Calculated properties

cubic YLaMg4 (F-43m) / WC / density of states within about 0.2 eV of the Fermi level 1.069 states/eV per atom
Sc3Au2Zn (P4/mmm) / DFT (r2SCAN) / density of states within about 0.2 eV of the Fermi level 0.642 states/eV per atom / shear modulus (Hill average) 44.31 GPa / Young's modulus (Hill average) 116.1 GPa / elastic constant C11 142.2 GPa / elastic constant C12 84.32 GPa / elastic constant C13 84.13 GPa
cubic AlGaNi (F-43m) / DFT (r2SCAN) / density of states within about 0.2 eV of the Fermi level 0.404 states/eV per atom / mean Fermi velocity 9.631 10⁵ m/s / Drude plasma energy (mean over directions) 8.313 eV / resistivity times mean free path, ρλ (mean over directions) 7.158 10⁻¹⁶ Ω m²
hexagonal Au3Mo (P6_3/mmc) / DFT (r2SCAN) / density of states within about 0.2 eV of the Fermi level 0.929 states/eV per atom
Ir2Cu (I4/mmm) / DFT (r2SCAN) / density of states within about 0.2 eV of the Fermi level 0.903 states/eV per atom / mean Fermi velocity 3.889 10⁵ m/s / Drude plasma energy (mean over directions) 5.890 eV / Drude plasma energy (in the basal plane) 5.848 eV / Drude plasma energy (along c) 5.974 eV / resistivity times mean free path, ρλ (mean over directions) 7.371 10⁻¹⁶ Ω m²
InPb (P4/mmm) / PBEsol+SOC / density of states within about 0.2 eV of the Fermi level 0.525 states/eV per atom / mean Fermi velocity 10.99 10⁵ m/s
tetragonal CuPd2Ti (I4/mmm), at the lattice parameters of HfPd2Cu / hybrid DFT (HSE06) / density of states within about 0.2 eV of the Fermi level 0.427 states/eV per atom / mean Fermi velocity 4.770 10⁵ m/s
SrCaCd2Sn2 (P3m1), on the lattice of SrCaZn2Sn2 / DFT (LDA) / density of states within about 0.2 eV of the Fermi level 0.092 states/eV per atom
hexagonal Au2Nb (P6/mmm) / SCAN / density of states within about 0.2 eV of the Fermi level 0.290 states/eV per atom / mean Fermi velocity 6.663 10⁵ m/s
orthorhombic Lu3GeSe2 (Immm), at the lattice parameters of Sc3GeSe2 / r²SCAN-L / density of states within about 0.2 eV of the Fermi level 0.236 states/eV per atom
tetragonal CuGeP2 (I-42d) / DFT (LDA) / density of states within about 0.2 eV of the Fermi level 0.476 states/eV per atom
hcp elemental cadmium (P6_3/mmc) / DFT-PBEsol (remark: doubtful: the k-mesh, or the interpolation on it, may be too coarse) / density of states within about 0.2 eV of the Fermi level 0.214 states/eV per atom / mean Fermi velocity 14.58 10⁵ m/s
hexagonal WZrSe2Te2 (P-6m2) / rVV10+SOC / density of states within about 0.2 eV of the Fermi level 0.674 states/eV per atom
orthorhombic NbTaCN (Pmm2), at the lattice parameters of TaWCN / HSE12 / density of states within about 0.2 eV of the Fermi level 0.365 states/eV per atom / mean Fermi velocity 5.128 10⁵ m/s
cubic PdIrBa2O6 (Fm-3m), at the lattice parameters of Ba2IrNiO6 / DFT-PBEsol / density of states within about 0.2 eV of the Fermi level 0.601 states/eV per atom / spin polarisation near the Fermi level -45.38 % / largest spin moment on one atom 1.103 μB
tetragonal Bi2Ru2ZrHf (P-4m2) / hybrid DFT (HSE06) / density of states within about 0.2 eV of the Fermi level 0.987 states/eV per atom